Simulation summary

compound	symmetry	case	functional	remark	result
CoMoTi2	Fm-3m	Hf_Ti, site fraction 1/16	r2SCAN	-	DOS near E_F (about ±0.4 eV) 0.887 states/eV per atom
ordered Zn0.25Cd0.75Se	P-43m	Hg_Zn, site fraction 1/4	r2SCAN+D4	doubtful: it includes the strain energy of another functional's geometry	substitutional energy 1.18 eV
RuCoNi	I4mm	-	r2SCAN+rVV10	-	DOS near E_F (about ±0.2 eV) 1.074 states/eV per atom; average Fermi velocity 3.342 10⁵ m/s; spin polarization around the Fermi energy -13.82 %; largest atomic spin magnetic moment 1.997 μB
ordered Ga0.625Al0.375P0.375As0.625	P3m1	Ga_i (q = 0), supercell of 48 atoms	HSE06	doubtful: the moment doesn't fit the electron count, so bands are partly filled on this k-mesh	calculated widest band gap in the vicinity of the Fermi level 1.417 eV; calculated occupied-unoccupied gap 0.000 eV; total magnetic moment per cell 0.500 μB; largest atomic spin magnetic moment 0.046 μB